Crystal, Symmetry, System, Theory, Remark, Average lattice thermal conductivity at 600 K (r2SCAN+U) [W/m·K], "κ_lat along the lowest-conductivity axis (T = 600 K, BTE, r²SCAN+U) [W/m·K]", r2SCAN+U Boltzmann-transport phonon thermal conductivity anisotropy factor (highest/lowest direction) at T = 600 K
BeAlCrO4, "Pnma, orthorhombic", temperature: 600, Boltzmann equation in r2SCAN+U, without scattering by spins, 17.6, 14.26, 1.36
calcium chromite, "Fd-3m, cubic", temperature: 600, Boltzmann equation in r2SCAN+U, without scattering by spins, 8.50, 8.52, 1.00